{"compound": "Na3MnSiO4(CO3)", "space_group": "P21/m", "method": "r2SCAN+U", "occupation n_2p per O atom": 5.0, "normalized first moment of the occupied O 2p projected density of states about the VBM [eV]": -3.20}
{"compound": "Mg2Sc3CrS8", "space_group": "R-3m", "method": "DFT-r2SCAN", "pressure derivative of the band gap [meV/GPa]": 10.5, "calculated volume deformation potential of the band gap a_V [eV]": -0.82, "logarithmic volume derivative of the magnetic moment": 0.28, "bulk modulus (K) [GPa]": 77.4}